Calculated properties

Formula, Space group, System, Theory, Remark, Result
hexagonal La2O3, P-3m1, "Ge on La's site next to a vacancy of O, charge +3, on the O site with 6 La at 2.73 Å and the O site with 4 La at 2.37 to 2.45 Å, atom: Ge with 4 O at 1.78 to 1.80 Å, part of the defect", HSE06 ΔSCF on r²SCAN geometries, such values missed their lab check, core-level Ge 2p binding-energy shift (relative to Ge on La's site at charge +1) 0.12 eV
tetragonal GeO₂, -, "palladium dopant on a germanium site (PdGe), charge 0, atom: Ge with 6 O at 1.86 to 1.92 Å, 2.9 Å from the defect", HSE06 ΔSCF on r²SCAN geometries, such values missed their lab check, core-level Ge 2p binding-energy shift (relative to the perfect crystal) -0.15 eV
α-Ge, -, "indium–sulfur defect pair (InGe–SGe), at the measured lattice, charge +1, atom: Ge with 3 Ge at 2.45 to 2.47 Å and 1 S at 2.47 Å, 2.5 Å from the defect", r²SCAN ΔSCF, "such values missed their lab check; one k-point can split like atoms by about 0.3 eV; less sure, as charge may have moved towards the hole", core-level Ge 2p binding-energy shift (relative to the perfect crystal) 0.83 eV; final-state (screening) part of the Ge 2p shift (relative to the perfect crystal) -0.02 eV